Calculations on In2ZrF6 [P-3m1] with optB88-vdW yield a computed band gap of 3.78 eV.